Simulation summary

crystal, space group, system, theory, remark, result, experiment
ordered InSe0.5S0.5, R3m, "Cl_Se, Cl doping level: 25%", PBE+D3(BJ), -, cell length a 3.941 Å; lattice constant c 24.64 Å; average distance from the dopant site to its 3 nearest neighbors 2.734 Å; change in cell volume per atom 0.152 %, -
Cs2SnBr3I3, Fmm2, -, PET-OMAD-S (machine-learned potential), -, ΔHf -1.23 eV per atom, -
α-Zr(11-20) slab, P6_3/mmc, 11.1-Å-thick slab, GGA-PBEsol, -, specific surface energy 1.83 J/m2, "Zr (α (hcp), P63/mmc): mean surface energy 1.9 J/m²"
Hf3CN2, P2_1/m, "neutral C_i, 24-atom host supercell", r²SCAN, -, density of electronic states g(E) within roughly 0.4 eV on either side of the Fermi level 0.205 states/eV per atom, -
NaAg4Br5, C2/m, "(100) surface, 6.0 Å film", GGA-PBE, -, specific surface energy 0.16 J/m2, -
SnIn, P6_3/mmc, -, r²SCAN, -, mean atomic volume 28.8 Å³/atom, -
Sc2Sr3S6, I4/mmm, -, GGA-PBEsol, -, electron effective mass 0.95 m_0, -
Cd2ZnMg3Te6(0 1 0) slab, Cm, 13.6-Å-thick slab, r²SCAN, -, specific surface energy 0.33 J/m2, -
SnSiO4, P-421m, "(100) surface, 6.7 Å film", HSE06@PBE, -, calculated smallest valence-to-conduction band gap at the same k-point 3.653 eV, -
GeBiSbSe4, -, "Mg substituting for Sb in a sheet, 1 in 4", GGA-PBE, doubtful, work function Φ 5.41 eV, -
Al2InAsSb2(11-20) slab, P3m1, 4.4-Å-thick slab, LDA, doubtful: it includes the strain energy of another functional's geometry, specific surface energy 0.55 J/m2, -
ordered Sc0.5Al0.5N, P3m1, "neutral V_Al, 36-site supercell, all Δμ = 0 relative to the elemental phases", PET-OMat-S (machine-learned potential), -, formation enthalpy 8.39 eV, -
ZnNi4Zr, F-43m, "neutral V_Zr, 24-site supercell, all Δμ = 0 relative to the elemental phases", LDA, doubtful: it includes the strain energy of another functional's geometry, formation enthalpy 4.53 eV, -
GaTe, R3m, "sheet, 1 layer", r2SCAN+D3(BJ), -, electron effective mass 0.27 m_0, -
Ba2RbPCl2(11-20) slab, P-6m2, 6.7-Å-thick slab, GGA-PBEsol, -, ionization potential 2.47 eV, -
Zn4Li4As3P, P-43m, -, HSE06@PBE, -, calculated band-gap energy 1.57 eV, -